Calculated properties

| Compound | Case | Functional | Remark | Cl 2p3/2 BE shift, initial-state part (adsorbate-free surface WF added, reference: Cl bonded to H in gas-phase HCl) [eV] |
|---|---|---|---|---|
| Mo(110), with half a layer of O in threefold hollows (2×1) | Cl atom (bonded to W; Cl-W 2.29 Å) of intact adsorbed WCl5, coverage 0.89 per nm² | r²SCAN ΔSCF on r²SCAN+rVV10 geometries | not checked against measurements; partly dissociated, with a bond stretched by over 18%; at best metastable, as a reacted form is lower | -0.64 |